Al5Si [P-62m] was studied in r²SCAN, where its width of the photon-energy range with hyperbolic dispersion equals 0.00 eV and its ⟨ε2^inter⟩ (800–2500 nm) equals 99.

LiAg5Br8 [I-4] was studied in r²SCAN+rVV10, where its width of the photon-energy range with hyperbolic dispersion equals 0.00 eV and its ⟨ε2^inter⟩ (800–2500 nm) equals 4.8.

Within r²SCAN, La6In5Sn [Immm] is found to have a width of the photon-energy range with hyperbolic dispersion of 0.00 eV and a ⟨ε2^inter⟩ (800–2500 nm) of 42.

Within r²SCAN, AgAl2 [P4/nmm] is found to have a width of the photon-energy range with hyperbolic dispersion of 0.00 eV and a ⟨ε2^inter⟩ (800–2500 nm) of 56.

Within r²SCAN, LiPt3B [P-62m] is found to have a width of the photon-energy range with hyperbolic dispersion of 0.00 eV and a ⟨ε2^inter⟩ (800–2500 nm) of 28.

Within r²SCAN, V5MoSb2 [P-4m2] is found to have a width of the photon-energy range with hyperbolic dispersion of 0.00 eV and a ⟨ε2^inter⟩ (800–2500 nm) of 45.

CaZn2Ga6 [P4/mmm] was studied in r²SCAN, where its width of the photon-energy range with hyperbolic dispersion equals 0.00 eV and its ⟨ε2^inter⟩ (800–2500 nm) equals 70.

Within r²SCAN, Ti5Mo3 [Pmm2] is found to have a width of the photon-energy range with hyperbolic dispersion of 0.00 eV and a ⟨ε2^inter⟩ (800–2500 nm) of 50.

gold (Au) [I4/mmm] was studied in r²SCAN, where its width of the photon-energy range with hyperbolic dispersion equals 0.00 eV and its ⟨ε2^inter⟩ (800–2500 nm) equals 0.00.

Within r²SCAN, TaVW3 [Cmcm] is found to have a width of the photon-energy range with hyperbolic dispersion of 0.00 eV and a ⟨ε2^inter⟩ (800–2500 nm) of 36.

Ti3CuC [Cmcm] was studied in r²SCAN, where its width of the photon-energy range with hyperbolic dispersion equals 0.00 eV and its ⟨ε2^inter⟩ (800–2500 nm) equals 39.

CaNi [Cmcm] was studied in r²SCAN, where its width of the photon-energy range with hyperbolic dispersion equals 0.00 eV and its ⟨ε2^inter⟩ (800–2500 nm) equals 21.

Within r²SCAN, SrNiGa3 [Cmcm] is found to have a width of the photon-energy range with hyperbolic dispersion of 0.00 eV and a ⟨ε2^inter⟩ (800–2500 nm) of 43.

ErPdSn [P-62m] was studied in r²SCAN, where its width of the photon-energy range with hyperbolic dispersion equals 0.00 eV and its ⟨ε2^inter⟩ (800–2500 nm) equals 23.

Sr2NbO4 [I4/mmm] was studied in r²SCAN, where its width of the photon-energy range with hyperbolic dispersion equals 0.58 eV and its ⟨ε2^inter⟩ (800–2500 nm) equals 1.8.

Au2Zn2Ga [Pmmn] was studied in r²SCAN, where its width of the photon-energy range with hyperbolic dispersion equals 0.00 eV and its ⟨ε2^inter⟩ (800–2500 nm) equals 40.

LaY2Sc2 [P4/mbm] was studied in r²SCAN, where its width of the photon-energy range with hyperbolic dispersion equals 0.00 eV and its ⟨ε2^inter⟩ (800–2500 nm) equals 33.

MgGa2Ge [P4/mmm] was studied in r²SCAN, where its width of the photon-energy range with hyperbolic dispersion equals 0.00 eV and its ⟨ε2^inter⟩ (800–2500 nm) equals 55.

Within r²SCAN, Ca2Pt4Sn3Bi [P-4m2] is found to have a width of the photon-energy range with hyperbolic dispersion of 0.00 eV and a ⟨ε2^inter⟩ (800–2500 nm) of 40.

Within r²SCAN, Y3In2Al2 [C2/m] is found to have a width of the photon-energy range with hyperbolic dispersion of 0.00 eV and a ⟨ε2^inter⟩ (800–2500 nm) of 37.

Within r²SCAN, Mg5Zr3 [P4/mmm] is found to have a width of the photon-energy range with hyperbolic dispersion of 0.00 eV and a ⟨ε2^inter⟩ (800–2500 nm) of 69.

Pt2Ag3Au3 [Immm] was studied in r²SCAN, where its width of the photon-energy range with hyperbolic dispersion equals 0.00 eV and its ⟨ε2^inter⟩ (800–2500 nm) equals 29.

Ag4ZnAl7 [P-3m1] was studied in r²SCAN, where its width of the photon-energy range with hyperbolic dispersion equals 0.00 eV and its ⟨ε2^inter⟩ (800–2500 nm) equals 82.

Within r²SCAN, PdSn2 [I41/acd] is found to have a width of the photon-energy range with hyperbolic dispersion of 0.00 eV and a ⟨ε2^inter⟩ (800–2500 nm) of 39.